DFT results

| Formula | Space group | Case | Theory | Result |
|---|---|---|---|---|
| Sn2CdPb3Se6 | Amm2 | - | MACE-MPA-0 (machine-learned potential) | formation energy -0.50 eV per atom |
| CoRh2Ru2 | Immm | - | hybrid DFT (HSE06) | calculated band gap 0.00 eV |
| Ca5Sr3N4Se | Cm | - | DFT-PBEsol | calculated band gap 0.22 eV |
| Ag2Tl | Cm | on the lattice of Ag2Al | DFT-PBEsol | density of states within about 0.2 eV of the Fermi level 0.263 states/eV per atom |
| Cu2NaKSe2 | P-3m1 | -3% biaxial strain in the (0001) plane, other dimensions held | DFT-PBEsol | calculated smallest direct gap 0.241 eV |
| Pb3Si4Ge7 | R3m | - | DFT-PBEsol | elastic constant C33 109.4 GPa; elastic constant C44 26.52 GPa; Poisson's ratio (Hill average) 0.280; longitudinal speed of sound in a polycrystal 4.045 km/s; transverse speed of sound in a polycrystal 2.235 km/s; elastic Debye temperature 252.5 K |
| AlNi2AgO4 | I-42m | -1.2% biaxial strain in the (110) plane | DFT (r2SCAN) | lowest optical phonon at the zone centre (negative if imaginary) 66.60 cm⁻¹ |
| B1 ZnSe | - | +1% biaxial strain in the (001) plane | WC | density of states within about 0.2 eV of the Fermi level 0.369 states/eV per atom; mean Fermi velocity 4.728 10⁵ m/s |